Computed values

[binary-encounter-Bethe (BEB) theory on Hartree-Fock orbitals with an ωB97M-V threshold] gaseous SeO2, name: selenium dioxide (remark: not checked against measurements): peak total electron-impact ionization cross section = 5.82 Å², electron energy at the peak of the ionization cross section = 90 eV
[binary-encounter-Bethe (BEB) theory on Hartree-Fock orbitals with an ωB97M-V threshold] gaseous 2-C4F8, name: (E)-octafluoro-2-butene: peak total electron-impact ionization cross section = 12.4 Å²